First-principles data

reaction WF3Cl3(g) → WF2Cl3(g) + F(g); ωB97M-V//ωB97X-D3(BJ) (remark: not checked against measurements); BDE(0 K) 3.93 eV
reaction GeBr3(g) → GeBr2(g) + Br(g); PBE0-D3(BJ)//ωB97X-D3(BJ) (remark: not checked against measurements); BDE(0 K) 1.61 eV
the gas-phase dissociation WO2(OMe) → WO2 + OCH3; B2GP-PLYP-D3(BJ)//ωB97X-D3(BJ) (remark: not checked against measurements); BDE(0 K) 4.98 eV
reaction ReO2Br(g) → ReOBr(g) + O(g); CCSD(T)//ωB97X-D3(BJ) (remark: not checked against measurements; some of this molecule's thresholds have a large triples correction); BDE(0 K) 6.86 eV